Computed values

Formula, Symmetry, Functional, V/N [Å3/atom]
Ni₃PdCo₂, P2/m, EAM (force field), 11.8
WCs₂Cl₄I₂, I4/mmm, r²SCAN+SOC, 35.2
CuPr₂N₃, Immm, DFT (PBEsol), 12.9
SnMg₄Te₄Se, Cm, PET-OMat-S+D3(BJ) (machine-learned potential), 33.1